According to r²SCAN+rVV10, the titanium nitride (100) [Fm3̄m]/LuNiSb(100) [F4̄3m] interface, coincidence cell 4 has a shortest nearest-neighbor distance across the interface of 1.87 Å and an interface dipole potential of -0.886 eV.

At the r²SCAN+rVV10 level, Fm-3m ZrO2(111) on Fd-3m C(100), fit 3 shows a shortest nearest-neighbor distance across the interface of 1.28 Å.

According to r²SCAN+rVV10, the niobium nitride (100) [Fm3̄m]/gallium arsenide (110) [F4̄3m] interface has a shortest nearest-neighbor distance across the interface of 2.65 Å and an interface dipole potential of -1.83 eV.

At the r²SCAN+rVV10 level, Amm2 BaTiO3(100) on Fm-3m SnF3(100) shows a shortest nearest-neighbor distance across the interface of 2.01 Å.

At the r²SCAN+rVV10 level, the silica(101̄0) [P3₂21]/RbYS₂(101̄4) [R3̄m] interface shows a shortest nearest-neighbor distance across the interface of 2.05 Å.

At the r²SCAN+rVV10 level, Fm-3m LaS(100) on P-4m2 AlGaAs2(100) [zincblende (110)] shows a shortest nearest-neighbor distance across the interface of 2.86 Å and an interface dipole potential of -2.73 eV.

According to r²SCAN+rVV10, the tantalum disulfide (0001) [P6₃/mmc]/NaTlO₂(101̄4) [R3̄m] interface has a shortest nearest-neighbor distance across the interface of 3.08 Å and an interface dipole potential of 0.789 eV.

At the r²SCAN+rVV10 level, R-3m Sb(0001) on P21/c Bi2O3(010) shows a shortest nearest-neighbor distance across the interface of 2.10 Å and an interface dipole potential of 1.08 eV.

According to r²SCAN+rVV10, the ytterbium(110) [Fm3̄m]/magnesium fluoride (110) [P4₂/mnm] interface has a shortest nearest-neighbor distance across the interface of 2.36 Å and an interface dipole potential of -0.431 eV.

According to r²SCAN+rVV10, the rhodium silicide (110) [P2₁3]/lanthanum lutetium oxide (100) [Pnma] interface has a shortest nearest-neighbor distance across the interface of 1.66 Å and an interface dipole potential of 2.27 eV.

According to r²SCAN+rVV10, Fm-3m TiN(100) on P63/mmc Na3P(0001) has a shortest nearest-neighbor distance across the interface of 2.43 Å and an interface dipole potential of 0.783 eV.

At the r²SCAN+rVV10 level, the calcium(110) [Fm3̄m]/osmium monosilicide (110) [P2₁3] interface shows a shortest nearest-neighbor distance across the interface of 2.81 Å and an interface dipole potential of -2.46 eV.

At the r²SCAN+rVV10 level, the Mg₂NF(001) [I4₁/amd]/magnesium germanium arsenide (001) [I4̄2d] interface shows a shortest nearest-neighbor distance across the interface of 2.09 Å.

At the r²SCAN+rVV10 level, the palladium(110) [Fm3̄m]/zinc sulfide (110) [F4̄3m] interface shows a shortest nearest-neighbor distance across the interface of 2.30 Å and an interface dipole potential of 0.000337 eV.

At the r²SCAN+rVV10 level, the tantalum(100) [Im3̄m]/magnesium dititanate (001) [Cmcm] interface shows a shortest nearest-neighbor distance across the interface of 2.01 Å and an interface dipole potential of -0.294 eV.

At the r²SCAN+rVV10 level, the neodymium aluminate (011̄2) [R3̄c]/potassium fluoride (100) [Fm3̄m] interface shows a shortest nearest-neighbor distance across the interface of 2.45 Å.

At the r²SCAN+rVV10 level, P63/mcm Zr5Si3(10-10) on F-43m HfPdSn(110) shows a shortest nearest-neighbor distance across the interface of 2.76 Å and an interface dipole potential of -0.516 eV.

At the r²SCAN+rVV10 level, the Nb₅Te₄(110) [I4/m]/gadolinium orthogallate (001) [Pnma] interface shows a shortest nearest-neighbor distance across the interface of 1.96 Å and an interface dipole potential of -0.176 eV.

According to r²SCAN+rVV10, the NdZn(100) [Pm3̄m]/Zr₃GeO₈(001) [I4̄2m] interface has a shortest nearest-neighbor distance across the interface of 2.37 Å and an interface dipole potential of -0.309 eV.

According to r²SCAN+rVV10, the dicobalt silicide (001) [Pnma]/potassium trisulfide (010) [Cmc2₁] interface, coincidence cell 3 has a shortest nearest-neighbor distance across the interface of 2.10 Å and an interface dipole potential of 0.923 eV.

At the r²SCAN+rVV10 level, the aluminum(110) [Fm3̄m]/lead titanate (100) [P4mm] interface shows a shortest nearest-neighbor distance across the interface of 1.80 Å and an interface dipole potential of 1.38 eV.

At the r²SCAN+rVV10 level, the Na₄OI₂(001) [I4/mmm]/silicon(111) [Fd3̄m] interface shows a shortest nearest-neighbor distance across the interface of 2.76 Å.

According to r²SCAN+rVV10, the beryllium(0001) [P6₃/mmc]/strontium zirconate (010) [Pnma] interface has a shortest nearest-neighbor distance across the interface of 1.58 Å and an interface dipole potential of 2.15 eV.

According to r²SCAN+rVV10, the titanium nitride (100) [Fm3̄m]/rubidium trisulfide (010) [Cmc2₁] interface has a shortest nearest-neighbor distance across the interface of 2.32 Å and an interface dipole potential of -0.430 eV.